First-principles data

Within TPSS, hexagonal lutetium oxide (remark: doubtful: it includes the strain energy of another functional's geometry) is found to have an E_form of -3.6 eV/atom. As measured, Lu2O3 (Ia-3) has a formation enthalpy of -1878.2 kJ/mol (298.15 K).

TaVPd (space group P21/m) (2 + 2 superlattice) was studied in r2SCAN, where its E_form equals -0.2 eV/atom.